First-principles data

At the r2SCAN level, cesium thallium gallium hydride (Cs2TlGaH6) in #225 shows a density of 5.33 g/cc, a decomposition energy ΔE_d (compound minus competing phases) of 115 meV/atom and a cohesive energy (E_coh) of 2.14 eV per atom.
According to r2SCAN, ZrMn6Ge5Si in P-6m2 has a density of 7.45 g/cc, a decomposition energy ΔE_d (compound minus competing phases) of 7 meV/atom, a cohesive energy (E_coh) of 4.10 eV per atom and a density of states at the Fermi energy of 0.26 per eV per atom.
According to BEEF-vdW, Fe2CrO3F3 in #2 has a density of 4.18 g/cc.
According to r2SCAN, scandium rhodium germanide (Sc4Rh3Ge4) in #12 has a density of 6.92 g/cc, a decomposition energy ΔE_d (compound minus competing phases) of 31 meV/atom, a cohesive energy (E_coh) of 5.35 eV per atom and a density of states at the Fermi energy of 0.59 per eV per atom.
According to r2SCAN, intermetallic UAuBi2 in #129 has a density of 13.21 g/cc, a decomposition energy ΔE_d (compound minus competing phases) of -24 meV/atom, a cohesive energy (E_coh) of 3.67 eV per atom and a density of states at the Fermi energy of 0.47 per eV per atom.
According to PBE, alpha-Sm2S3 in #62 has a density of 5.73 g/cc and a decomposition energy ΔE_d (compound minus competing phases) of -37 meV/atom. When it is measured, the density is 5.87 g/cm³ (type A).
At the PBEsol level, TiMn4ZnGa2 in I41/amd shows a density of 7.84 g/cc and a density of states at the Fermi energy of 0.77 per eV per atom.
At the r2SCAN level, Ca4Gd3At17 in #8 shows a density of 5.76 g/cc and a decomposition energy ΔE_d (compound minus competing phases) of 53 meV/atom.